Computed values

crystal & symmetry & method & result \\
\hline
hexagonal Eu(ClO$_{4}$)$_{3}$ (europium(III) perchlorate) & #176 & r2SCAN shifted to the HSE06 gap & 589 nm absorption coefficient due to k-conserving transitions 3.9 per μm \\
tetragonal Cs$_{4}$NaAg$_{3}$F$_{12}$ & #139 & r2SCAN shifted to the HSE06 gap & 589 nm absorption coefficient due to k-conserving transitions 37 per μm \\
trigonal NaScPuBr$_{6}$ & #163 & r2SCAN+rVV10 shifted to the HSE06 gap & 589 nm absorption coefficient due to k-conserving transitions 2.8 per μm \\
C7H5FeNO5 & P21/c & r2SCAN+rVV10 shifted to the HSE06 gap & 589 nm absorption coefficient due to k-conserving transitions 9.3 per μm \\
FrAlH2 & Cmcm & r2SCAN shifted to the HSE06 gap & 589 nm absorption coefficient due to k-conserving transitions 12 per μm \\
CsMgNiCl6 & C2 & r2SCAN+U+rVV10 shifted to the HSE06 gap & 589 nm absorption coefficient due to k-conserving transitions 11 per μm \\
SrSe3 & Pc & r2SCAN+rVV10 shifted to the HSE06 gap & 589 nm absorption coefficient due to k-conserving transitions 12 per μm \\
KNi(SO4)2 & P-3 & r2SCAN+U shifted to the HSE06 gap & 589 nm absorption coefficient due to k-conserving transitions 27 per μm \\
monoclinic Ba$_{2}$Cu$_{3}$ZnF$_{14}$ & #15 & r2SCAN shifted to the HSE06 gap & 589 nm absorption coefficient due to k-conserving transitions 73 per μm \\
trigonal CsKMoBr$_{6}$ & #149 & r2SCAN+U+rVV10 shifted to the HSE06 gap & 589 nm absorption coefficient due to k-conserving transitions 10 per μm \\
triclinic In$_{2}$F$_{3}$ & #2 & r2SCAN shifted to the HSE06 gap & 589 nm absorption coefficient due to k-conserving transitions 28 per μm \\
orthorhombic InB$_{4}$O$_{7}$ & #31 & r2SCAN shifted to the HSE06 gap & 589 nm absorption coefficient due to k-conserving transitions 11 per μm; photovoltaic efficiency limit of a 0.5 μm film from direct optical transitions 14.7 % \\